Calculated properties

Fr2KGdI6 (Fm-3m) / hybrid DFT (HSE06) / calculated least direct gap 4.12 eV / calculated band gap with spin-orbit coupling 3.78 eV
La8Si5Bi (I-4) / DFT (r2SCAN) / states at the Fermi level 0.62 per eV per atom
As3 Au2 La2 (C2/m) / DFT (r2SCAN) / bulk modulus 76 GPa
Au5 Mn3 (P4/mmm) / DFT (r2SCAN) / states at the Fermi level per eV per atom of its element (Mn 3d) 0.27 / states at the Fermi level per eV per atom of its element (Au 5d) 0.056
C<sub>14</sub>H<sub>9</sub>Cl<sub>3</sub>N<sub>2</sub>OS (P-1) / r2SCAN+rVV10 shifted to the HSE06 gap / onset of direct absorption at 1 per μm 4.11 eV / calculated onset above band gap 0.05 eV / onset of direct absorption at 10 per μm 4.18 eV / direct absorption at 589 nm 0.00 per μm / efficiency of an ideal solar cell 0.5 μm thick by direct absorption 0.0 %
Br2 F1 La2 N1 (Ibam) / hybrid DFT (HSE06) / calculated least direct gap 3.76 eV / calculated band gap with spin-orbit coupling 3.74 eV
HfZr2NiPd3As4 (Pm) / DFT (r2SCAN) / states at the Fermi level per eV per atom of its element (Hf 5d) 0.12 / states at the Fermi level per eV per atom of its element (Zr 4d) 0.17 / states at the Fermi level per eV per atom of its element (Ni 3d) 0.16 / states at the Fermi level per eV per atom of its element (Pd 4d) 0.061 / states at the Fermi level per eV per atom of its element (As 4s) 0.003 / states at the Fermi level per eV per atom of its element (As 4p) 0.066
C8H11FeO5 (P21/m) / r2SCAN+rVV10 / gap slope with pressure -18.0 meV/GPa / calculated gap slope with log volume 0.43 eV / calculated least direct gap slope with log volume 0.50 eV / log moment slope with log volume 0.05 / hydrostatic bulk modulus 24.1 GPa
Au7 Pt3 (C2/m) / DFT (r2SCAN) / calculated band gap with spin-orbit coupling 0.00 eV
O4 S1 Sn1 (P2<sub>1</sub>/c) / hybrid DFT (HSE06) / calculated band gap 5.50 eV
Cl6 H1 Os1 Tl1 (Cm) / r2SCAN+rVV10 / sizes of spin moments (with spin-orbit coupling, Os) 1.08 μB
Ge2 Ho1 Pt1 (Immm) / DFT (r2SCAN) / mean interband ε2 from 800 to 2500 nm 22